compound, space group, system, functional, remark, result, lab value
monoclinic MgVO₂, "C2/m, No. 12", -, WC, -, maximum spin magnetic moment on a single atom 1.933 Bohr magnetons, -
CuF3, C2/m, -1.6% biaxial strain in the (001) plane, LDA+U, -, maximum spin magnetic moment on a single atom 1.082 Bohr magnetons, -
orthorhombic MgVO₃, "Cmcm, No. 63", "(100) biaxial strain, ε_∥ = +1.6%, ε_⊥ = 0", DFT (LDA), -, maximum spin magnetic moment on a single atom 1.111 Bohr magnetons, -
ilmenite-type MnNiO₃, "R3̄, No. 148", -, vdW-DF-cx, -, maximum spin magnetic moment on a single atom 2.414 Bohr magnetons, "ordered moment = 2.2 μB (for Mn, neutron diffraction)"
trigonal ZrVI₆, "P3̄1m, No. 162", at 8 gigapascals, r2SCAN+D3(BJ), not the ground state, maximum spin magnetic moment on a single atom 2.531 Bohr magnetons, -
orthorhombic Fr₂Mn₂BrCl₅, "Amm2, No. 38", -, DFT (r2SCAN), not the ground state, maximum spin magnetic moment on a single atom 4.555 Bohr magnetons, -
orthorhombic Al₃VO₄Cl₄, "Fmm2, No. 42", -, r2SCAN+D3(BJ)-ATM, -, maximum spin magnetic moment on a single atom 1.608 Bohr magnetons, -
rhombohedral FePb₃SeTe₃, "R3m, No. 160", -, DFT (r2SCAN), not the ground state, maximum spin magnetic moment on a single atom 3.511 Bohr magnetons, -
rhombohedral MnS₂, "R3̄m, No. 166", +2.4% equibiaxial strain in (0001), r2SCAN+rVV10, -, maximum spin magnetic moment on a single atom 3.203 Bohr magnetons; ΔE vs. the undeformed cell 10.61 meV per atom; mean in-plane stress σ_∥ (positive = tensile) 3.346 GPa, "unstrained MnS2 (Pa-3): ordered moment = 5 μB (for Mn, 4.2 K)"
TiMnRhSn, F-43m, on the lattice of TiMnCoSn, DFT (PBEsol), -, maximum spin magnetic moment on a single atom 0.000 Bohr magnetons, -
AcCuF6, C2/m, at 7.5 GPa, DFT (LDA), -, maximum spin magnetic moment on a single atom 1.044 Bohr magnetons, -
EuOF, R-3m, -, DFT (r2SCAN), -, maximum spin magnetic moment on a single atom 6.030 Bohr magnetons, -
trigonal HfCrSi₂C₄, "P3m1, No. 156", -, HISS, -, maximum spin magnetic moment on a single atom 2.244 Bohr magnetons, -
monoclinic CoFBr, "P2₁/m, No. 11", -, hybrid DFT (HSE06), -, maximum spin magnetic moment on a single atom 2.672 Bohr magnetons, -
CoCu4Sn, F-43m, -, hybrid DFT (HSE06), not the ground state; doubtful, maximum spin magnetic moment on a single atom 2.029 Bohr magnetons, -
monoclinic V₄TiO₈, "C2/m, No. 12", -, hybrid DFT (HSE06), not the ground state, maximum spin magnetic moment on a single atom 1.649 Bohr magnetons, -